Simulation summary

Q: What does GGA-PBEsol give for RuCuAl4 (space group P4/nmm) (-2% biaxial strain in the (001) plane)?
A: The DOS near EF (about ±0.4 eV) is 0.427 states/eV per atom.

Task: estimate the r²SCAN+rVV10 result for Si7C9 (space group Pmm2) (at 2 GPa).
Answer: DOS near EF (about ±0.4 eV) 0.048 states/eV per atom

Q: What does GGA-PBE give for TiMo2Co2Si3 (space group Cmcm)?
A: The DOS near EF (about ±0.4 eV) is 0.530 states/eV per atom.

Q: What does r²SCAN give for Sn2S2TeSe (space group P3m1)?
A: The DOS near EF (about ±0.4 eV) is 0.216 states/eV per atom.

Task: estimate the GGA-PBEsol result for Ta3Nb5N8 (space group Pm) (at 8 GPa).
Answer: DOS near EF (about ±0.4 eV) 0.194 states/eV per atom

Q: What does GGA-PBEsol give for NiAlCo (space group P3m1) (on the lattice of NiIrCo)?
A: The DOS near EF (about ±0.4 eV) is 1.113 states/eV per atom and the largest on-site spin moment is 1.241 μ_B.

Task: estimate the rVV10 result for HfMo5N6 (space group C2/m).
Answer: DOS near EF (about ±0.4 eV) 0.374 states/eV per atom

Task: estimate the GGA-PBE result for PtPdNi2Si4 (space group Pm) (-1.2% biaxial strain in the (100) plane).
Answer: DOS near EF (about ±0.4 eV) 0.269 states/eV per atom

Task: estimate the r²SCAN+rVV10 result for SnSi3 (space group P3m1) (at 1.5 GPa).
Answer: DOS near EF (about ±0.4 eV) 0.140 states/eV per atom

Q: What does GGA-PBEsol give for PtPdGeSi (space group Pmn2_1)?
A: The DOS near EF (about ±0.4 eV) is 0.261 states/eV per atom and the ΔE vs. Pm order is -3.297 meV/atom.

Task: estimate the r²SCAN result for CoNi3Si8 (space group Pmmm).
Answer: DOS near EF (about ±0.4 eV) 0.150 states/eV per atom

Q: What does PBE+D3(BJ) give for Li2CuS2 (space group P-4m2) (P-4m2 order with 67% unlike pairs)?
A: The DOS near EF (about ±0.4 eV) is 0.545 states/eV per atom.